First-principles data

The (10-11) surface of Ti3O2 (R-3c) was studied in r²SCAN, where its surface energy equals 1.89 J/m².
The (1 0 -1) facet of bismuth indium tantalum oxide (Bi3InTa4O16) (P1, no. 1) was studied in r²SCAN, where its surface energy equals 0.90 J/m².